Within r2SCAN, ScBi2S4Br (space group C2/m) is found to have an energy of formation of -1.10 eV per atom.
Within PBEsol, Be3CdSeTe3 (space group R3m) is found to have an energy of formation of -0.36 eV per atom.
SrMgZnIn2 (space group I-4m2) was studied in r2SCAN, where its energy of formation equals -0.35 eV per atom.
Within PET-OMAD-S+D3(BJ) (machine-learned potential), Cd2MgSTe2 (space group I-4m2) is found to have an energy of formation of -0.54 eV per atom.
Mg3NbN3 (space group Cmcm) was studied in r2SCAN, where its energy of formation equals -0.92 eV per atom.
Na3Sr3AsSb2 (space group P-62m) was studied in r²SCAN+SOC, where its energy of formation equals -1.04 eV per atom.
Hf3ZrO8 (space group P-43m) was studied in LDA, where its energy of formation equals -3.87 eV per atom.
Within SevenNet-l3i5 (machine-learned potential), ZnScTlSSe3 (space group P1) is found to have an energy of formation of -0.77 eV per atom.
ScTaMo4 (space group F-43m) was studied in SCAN, where its energy of formation equals -0.01 eV per atom.
Within HSE06, Sb2AlP2As (space group P-3m1) is found to have an energy of formation of 0.04 eV per atom.
CsIO3 (space group R3m) was studied in LDA, where its energy of formation equals -1.35 eV per atom. Experiment gives CsIO3 (phase not stated) a formation enthalpy of -526.3 kJ/mol (298 K).
Within AM05, TiPdZnAl (space group F-43m) is found to have an energy of formation of -0.52 eV per atom.
Within PBEsol, ScAgSe2 (space group R3m) is found to have an energy of formation of -1.08 eV per atom.
Hf2Sn (space group I4/mcm) was studied in HSE06, where its energy of formation equals -0.37 eV per atom.
Within r²SCAN+D4, In3BiSb4O12 (space group P1) (remark: doubtful: it includes the strain energy of another functional's geometry) is found to have an energy of formation of -1.48 eV per atom.
Within MACE-MPA-0 (machine-learned potential), NiRh4Al5 (space group P4/m) is found to have an energy of formation of -1.01 eV per atom.
Within PBEsol, TiPdPb (space group F-43m) is found to have an energy of formation of -0.33 eV per atom.
Within HSE06, BaSn2 (space group Fd-3m) (remark: doubtful: it includes the strain energy of another functional's geometry) is found to have an energy of formation of -0.57 eV per atom.
Within r2SCAN, CsKP2O4 (space group C2) (remark: doubtful: two programs disagree under PBEsol) is found to have an energy of formation of -1.80 eV per atom.
Hf2TaVC4 (space group I4/mmm) was studied in PBEsol, where its energy of formation equals -0.72 eV per atom.
Li2InAlSe4 (space group I-4) was studied in WC, where its energy of formation equals -0.99 eV per atom.
Within PET-MAD-S 1.6 (machine-learned potential), CaZn3Au4 (space group P4/mmm) is found to have an energy of formation of -0.36 eV per atom.
Rb2HfCl4Br2 (space group I4/mmm) was studied in PET-MAD-S 1.6+D3(BJ) (machine-learned potential), where its energy of formation equals -2.27 eV per atom.
MgRhZn (space group I4mm) was studied in PET-OMAD-S (machine-learned potential), where its energy of formation equals -0.40 eV per atom.
Within PET-MAD-S 1.6 (machine-learned potential), InGa3As3Sb (space group P3m1) is found to have an energy of formation of -0.34 eV per atom.
Within r²SCAN+rVV10, Pt2AgCu (space group P4mm) is found to have an energy of formation of -0.04 eV per atom.
BaCaCu2P2 (space group P-3m1) was studied in r²SCAN-L, where its energy of formation equals -0.90 eV per atom.
TiCu2Ga (space group Fm-3m) was studied in PET-MAD-S 1.6 (machine-learned potential), where its energy of formation equals -0.28 eV per atom.
ScZrRuAu (space group P4mm) was studied in RPA@r²SCAN, where its energy of formation equals -0.64 eV per atom.
Within PBEsol+D3(BJ), Ga3B2NP4 (space group R3m) (remark: doubtful: it includes the strain energy of another functional's geometry) is found to have an energy of formation of -0.20 eV per atom.
Within r2SCAN, In2AlGaS4 (space group P1) is found to have an energy of formation of -0.82 eV per atom.
Within rVV10, PdTeI2 (space group P21/m) is found to have an energy of formation of -0.49 eV per atom.